First-principles data

r2SCAN+rVV10 predicts that Mo substituting for S in an isolated 2H-MoS₂ monolayer biaxially stretched by 4% (remark: such values missed their lab check) has a (+1/0) level relative to the valence band maximum of -0.26 eV, a (+1/0) level's depth below the conduction band minimum of 1.14 eV, a CTL (+1/0) w.r.t. vacuum of -6.17 eV, a (0/-1) level relative to the valence band maximum of 0.90 eV, a (0/-1) level's depth below the conduction band minimum of -0.02 eV and a CTL (0/-1) w.r.t. vacuum of -5.00 eV.